Within DFT (LDA), the (11-20) surface of ordered In0.25Al0.75P (space group P3m1, #156) (thickness t = 9.9 Å) is found to have an electron affinity χ of 4.14 eV. Within r2SCAN+rVV10, a sheet of W2HfMoS4Se4 (space group Pm) (1 layer) (remark: doubtful) is found to have a work function Φ of 5.81 eV. Zn substituting for B in zinc-blende BN (12.5% Zn) was studied in revPBE+D3(BJ) (remark: doubtful), where its net spin magnetization integrated over the cell equals 0.499 μ_B and its max. atomic spin moment ms equals 0.114 μ_B. The (110) surface of Li (space group Fm-3m) (6.1 Å film) was studied in DFT-PBE, where its density of states N(E) averaged over approximately EF ± 0.2 eV equals 0.578 states/eV per atom. polar orthorhombic O2Zr was studied in DFT-PBEsol (remark: doubtful: it includes the strain energy of another functional's geometry), where its E_f equals -3.52 eV/atom. In the lab, O2Zr (baddeleyite, P21/c) shows a formation enthalpy of -258.2 kcal/mol. N substituting for O (next to 2 Al and 1 Sc) in GaScAl2O6 (space group Imm2) (1 in 24) was studied in DFT (LDA), where its net spin magnetization integrated over the cell equals 1 μ_B and its max. atomic spin moment ms equals 0.836 μ_B. Within DFT (LDA), a neutral Au vacancy in RbAuSe (space group Cmcm) (under +1.5% of biaxial strain in the (001) plane, 24-atom cell) (remark: doubtful) is found to have a net spin magnetization integrated over the cell of 0.223 μ_B and a max. atomic spin moment ms of 0.042 μ_B. Tin replacing tantalum (Sn_{Ta}) in SiTa2 (space group I4/mcm, #140) (site fraction 1/16) was studied in DFT-PBE, where its density of states N(E) averaged over approximately EF ± 0.4 eV equals 0.580 states/eV per atom. Within DFT (LDA), the (100) surface of TaSiAs (space group P4/nmm) (8.7 Å film) is found to have a density of states N(E) averaged over approximately EF ± 0.2 eV of 0.469 states/eV per atom. The (11-20) surface of ordered Cd0.5Zn0.5Se (space group R3m, #160) (thickness t = 16.8 Å) was studied in DFT-PBE, where its VBM depth below vacuum equals 5.65 eV. ordered FeTe0.75S1.25 (space group R3, #146) was studied in DFT-PBE, where its density equals 6.658 g cm⁻³, its average nearest-neighbor distance equals 2.355 angstrom, its unit-cell edge length a equals 8.081 angstrom, its unit cell dimension c equals 10.14 angstrom, its average nearest-neighbor distance around Te (CN = 4) equals 2.492 angstrom and its average nearest-neighbor distance around S (CN = 4) equals 2.373 angstrom. Within PBE+D3(BJ), germanium replacing aluminum (Ge_{Al}) (4-fold site) in theta-Al2O3 (dopant: Ge, 8.33%) is found to have a calculated largest eigenvalue gap in the neighborhood of the Fermi level of 2.309 eV and a calculated energy gap between occupied and unoccupied states of 0.000 eV. Measurements on undoped Al2O3 (θ, C2/m) find a band gap of 7.4 eV. Within SevenNet-0 (machine-learned potential), the (10-11) surface of CaMg2Sb2 (space group P-3m1) (17.7 Å film) is found to have a surface energy per unit area of 0.54 J m⁻². The (100) surface of LuOs2Si2 (space group I4/mmm, #139) (thickness t = 6.2 Å) was studied in DFT (r2SCAN), where its density of states N(E) averaged over approximately EF ± 0.2 eV equals 0.693 states/eV per atom. Within DFT (LDA), the (10-10) surface of δ′-NNb (thickness t = 7.6 Å) is found to have an average nearest-neighbor distance of 2.125 angstrom, a geometric slab thickness excluding atomic radii of 6.374 angstrom and a shortest interatomic distance of 2.099 angstrom. Within HSE06@PBE, the (110) surface of zinc-blende Si0.5Ge0.5 (space group F-43m, #216) (H-capped slab of thickness 9.8 Å) is found to have a VBM depth below vacuum of 4.83 eV. CaFe2Mg9 (space group P6/mmm, #191) was studied in DFT-PBEsol, where its magnetic moment equals 0.34 μ_B/atom. MnNa6Te4 (space group P6_3mc, #186) was studied in WC, where its max. atomic spin moment ms equals 4.452 μ_B. Within PET-MAD-S 1.6 (machine-learned potential), InBN2 (space group P-4m2) (remark: doubtful: the cell and its end members may not have kept one structure) is found to have a formation energy referenced to the F-43m phases of BN and InN of 649.7 meV/atom. Within DFT (r2SCAN), CsCl-type CoSi (space group Pm-3m) (remark: doubtful: the average over energy may be far from the value at the Fermi level itself, and can even change the other way) is found to have a density of states N(E) averaged over approximately EF ± 0.4 eV of 0.300 states/eV per atom and a near-EF spin polarization of -34.84 %. Within DFT-PBE, carbon replacing nitrogen (C_{N}) in NTa (space group P6_3/mmc, #194) (site fraction 1/18) is found to have a substitution energy of 0.77 eV. The (100) surface of orthorhombic PtSi (thickness t = 14.0 Å) was studied in DFT-PBEsol, where its work function Φ equals 5.07 eV. In the lab, PtSi (Pnma) shows a work function of 5.4 eV (approximate mid-value of reported values). Within DFT (LDA), Al2RhRu (space group P4/mmm, #123) (remark: doubtful: it includes the strain energy of another functional's geometry) is found to have an E_f of -0.91 eV/atom. The (0001) surface of hcp Ru (space group P63/mmc) (8.5 Å film) was studied in MS2 (remark: doubtful: it includes the strain energy of another functional's geometry), where its surface energy per unit area equals 3.07 J m⁻².